Computed values

zinc-blende BN, aluminum interstitial defect (Al_i), charge state +3 / DFT (PBEsol) / on-site force constant of Al (softest direction) 34.9 eV/Å² / on-site force constant of Al (intermediate direction) 34.9 eV/Å² / on-site force constant of Al (stiffest direction) 41.3 eV/Å²
amorphous gallium zinc oxide with an atomic Ga:Zn ratio of 1:2, metal with a share of the trapped electrons at interstitial H (charge -1; with two electrons trapped on metals) / HSE06 ΔSCF on r2SCAN geometries (remark: not checked against measurements; a learned potential made the glass; without the cell's charged background, about 0.2 eV higher per unit of positive charge; some sites may ionize in a larger cell; some sites include a lasting rearrangement of the glass; most sites are probably less stable than at charge +1) / core-level Ga 2p binding-energy shift (relative to its element's mean in the defect-free film, mean over 5 sites where that is Ga) -0.99 eV / core-level Ga 2p binding-energy shift (relative to its element's mean in the defect-free film, lowest of 5 sites where that is Ga) -1.41 eV / core-level Ga 2p binding-energy shift (relative to its element's mean in the defect-free film, highest of 5 sites where that is Ga) -0.65 eV / core-level Zn 2p binding-energy shift (relative to its element's mean in the defect-free film, mean over 9 sites where that is Zn) -0.25 eV / core-level Zn 2p binding-energy shift (relative to its element's mean in the defect-free film, lowest of 9 sites where that is Zn) -0.56 eV / core-level Zn 2p binding-energy shift (relative to its element's mean in the defect-free film, highest of 9 sites where that is Zn) 0.27 eV